Simulation summary

Boltzmann equation in the hybrid HSE06 gives LaMoO4 [C2/c] a coherence fraction κ_C/κ_L at room temperature (HSE06, BTE) of 18.66 % and a mean frequency-normalised phonon linewidth at room temperature from HSE06 Boltzmann transport of 4.65 %.
DFT (PBEsol) gives Ti3GaN [Cmcm] an intrinsic resistivity at 300 K of 27.9 micro-ohm cm.
r2SCAN meta-GGA gives the (111) surface of Ca2TbRuO6 [P21/c] a surface formation energy of 1.29 J m⁻².
r2SCAN meta-GGA predicts that Sc3Ni4Ge4 [Immm] has a minimum over directions of the phonon-limited resistivity ρ at room temperature (r2SCAN, with SOC correction if any) of 28.80 micro-ohm cm.
r2SCAN meta-GGA predicts that Sr3Ge2O7 [I4/mmm] has a lattice contribution to the thermal conductivity at room temperature, maximized over direction (Boltzmann equation, r2SCAN functional) of 9.10 W m-1 K-1.
r2SCAN meta-GGA predicts that Ba2Ag3Hg2 [Cmcm] has an atomic volume of 28.8 A^3/atom.
r²SCAN+rVV10 predicts that BaIn2Sb4 [Pnma] has a theoretical Kane energy at the minimum direct band gap of 0.05 eV.
HSEsol gives AlSb an enthalpy of formation of -0.26 eV atom⁻¹. Experiment gives it a formation enthalpy of -12.44 kcal/mol (sphalerite, 298 K, extrapolated from 800 K with constant ΔCp, solid-electrolyte emf).
Boltzmann equation in PBEsol gives stannite-type CuZn2InSe4 (temperature: 300) a mean κ_L at room temperature (BTE, PBEsol) of 9.26 W m-1 K-1, a smallest eigenvalue of κ_lat (PBEsol, phonon BTE, T = 300 K) of 9.17 W m-1 K-1, a κ_L,max/κ_L,min at room temperature from the PBEsol phonon BTE of 1.02, a PBEsol-BTE average phonon linewidth normalized by frequency at room temperature of 1.96 % and a κ_C/(κ_P + κ_C) at room temperature (PBEsol phonon BTE) of 1.65 %.
r²SCAN with the coupling to phonons gives Y2Rh9B6 [P6/mmm] a r2SCAN electronic specific heat coefficient γ, including any spin-orbit correction of 7.85 mJ/(mol K²).
strained cells' levels (r²SCAN, without spin-orbit coupling) predicts that LaAgOTe [P4/nmm] has a valence-band deformation potential of 2.7 eV.
r2SCAN meta-GGA predicts that TbCuAs2 [P4/nmm] has an enthalpy of formation of -0.95 eV atom⁻¹.
r²SCAN+rVV10, harmonic gives ZnTeO4 [P2/c] a softest cell-doubling zone-boundary phonon in r2SCAN (imaginary frequencies given as negative) of 82 1/cm, a largest vibrational wavenumber at the Brillouin-zone centre (r2SCAN, LO shift omitted) of 795 1/cm, a r2SCAN-calculated lowest optical vibrational frequency at Γ (minus sign for imaginary modes) of 121 1/cm, a phonon DOS centroid (r2SCAN) of 385 1/cm, a r2SCAN-calculated energy of zero-point motion of 71.6 meV/atom and an upper-to-lower edge frequency ratio of the lowest phonon band gap (r2SCAN, 1 if no gap) of 1.02.
r2SCAN meta-GGA gives Ta3Ru4Cu [Im-3m] a shear elastic modulus of 113 GPa and an E of 298 GPa.
r2SCAN meta-GGA predicts that AlB2-type TiB2 [P6/mmm] has a minimum over directions of the phonon-limited resistivity ρ at room temperature (r2SCAN, with SOC correction if any) of 6.21 micro-ohm cm.
r2SCAN meta-GGA gives GeTeO5 [P21] an atomic volume of 13.8 A^3/atom.
r2SCAN meta-GGA gives Ag3PSe4 [Pmn21] an ε_∞ (r2SCAN) of 8.44.
r2SCAN meta-GGA gives ScTeBr [Pmmn] an incompressibility of 18 GPa.
r2SCAN meta-GGA predicts that Sc6N5 [C2/m] has a minimum over directions of the phonon-limited resistivity ρ at room temperature (r2SCAN, with SOC correction if any) of 16.03 micro-ohm cm.
r2SCAN meta-GGA predicts that Ti4V3Mn5 [Amm2] has a maximum local magnetic moment of 2.53 Bohr magnetons, a μ_0M of 0.28 T and an abs(P(E_F)) of 2 %.
r²SCAN+U gives Sr2Cu3O5 [Cmmm] a shear elastic modulus of 57 GPa and an E of 148 GPa.
HSE06 hybrid DFT predicts that Cd2AuGaSe4 [Cm] has a minimum vertical separation between the two lowest conduction bands near the CBM (HSE06, up to 5 eV) of 1.59 eV.
r²SCAN+rVV10 gives the CaHf(AsO4)2 (10-1) surface [C2/m] a surface formation energy of 0.77 J m⁻².
r²SCAN+rVV10, for the best-conducting or the mean polarisation gives Fe5Sn [Cmmm] (remark: above a zero of ε1 at 5.70 eV that is too damped to count) an energy of the first plasmon for the polarisation of highest conductivity or averaged over polarisations of 16.12 eV.
HSE06 hybrid DFT gives In3AsP2 [Imm2] a theoretical minimum direct band gap of 0.98 eV.
r2SCAN meta-GGA gives Zr3TaC4 [R-3m] an rms electron velocity at the Fermi level of 6.97 10⁵ m/s, a plasma frequency along the a axis of 4.81 eV, a plasma energy along the b direction of 4.81 eV and a ħω_p,c of 4.57 eV.
r²SCAN+rVV10 predicts that the alpha-MoSi2 (103) surface has a surface formation energy of 2.70 J m⁻².
r²SCAN+rVV10 gives Cu3TeSe4 [Cmmm] an atomic volume of 18.8 A^3/atom.
r²SCAN+rVV10 predicts that Be5Te3Se2 [C2] (temperature: 300) has a lattice contribution to the thermal conductivity at room temperature, maximized over direction (Boltzmann equation, r2SCAN functional) of 38.36 W m-1 K-1, an average lattice thermal conductivity κ_L at room temperature without isotope scattering (Boltzmann transport equation, r2SCAN) of 53.23 W m-1 K-1, a τ_4ph⁻¹/τ_tot⁻¹ for heat-carrying modes (r2SCAN-BTE, T = 300 K) of 5.5 %, a mean free path above which phonons carry half of the heat at room temperature (Boltzmann transport, r²SCAN) of 195.4 nm, a r2SCAN phonon thermal conductivity in the a direction at room temperature from Boltzmann transport theory of 38.35 W m-1 K-1 and a b-axis κ_l at room temperature obtained by solving the BTE with the r²SCAN functional of 35.78 W m-1 K-1.
Boltzmann equation in PET-MAD, on a structure that the potential relaxed and DFT didn't predicts that Lu2Sn2O7 [Fd-3m] (temperature: 300, grain: 20) has a ratio of coherences' conductivity κ_C to total lattice thermal conductivity at room temperature (Boltzmann equation, machine-learned force field) of 16.67 %, a Γ_4ph/Γ_total of heat-carrying modes (300 K, BTE, ML potential) of 10.9 %, a κ-weighted median phonon MFP (MLIP, BTE, 300 K) of 23.3 nm, a lattice thermal conductivity κ_a at room temperature (Boltzmann transport, ML potential) of 3.27 W m-1 K-1, a lattice thermal conductivity along the b axis at room temperature from the Boltzmann transport equation with a machine-learning potential of 3.27 W m-1 K-1 and a κ_L along c at room temperature (MLIP-BTE) of 3.27 W m-1 K-1.
r²SCAN+U+rVV10 gives CaCu3Fe2Sb2O12 [Pn-3] a shear elastic modulus of 104 GPa and an E of 268 GPa.
r2SCAN meta-GGA gives PtZn3 [I4/mmm] a net spin moment of 0.00 μB per atom.